With r²SCAN+rVV10, we obtain for a surface Ta atom (bonded to 10 Ta, and to Br of the adsorbate; level with the adsorbate-free surface's top heavy atom; one of 3 alike) beside reacted HBr (split into Br (on Ta) and H (on Ta)) on bare Ta(110) (coverage 0.81 per nm²) (remark: other products may be lower) a minimum bond distance r_min(Ta–Ta) of 2.77 Å, a d_max(Ta–Ta) of 3.53 Å and a Ta(surface)-Br(adsorbate) bond distance of 2.65 Å.